crystal	space group	system	functional	atomic volume [Å³ per atom]
CuAlTe₂	I-42d	at 1.5 gigapascals	rVV10	28
NaCd₂GaSe₂S₂	Fmm2	-	PET-MAD-S 1.6 (machine-learned potential)	26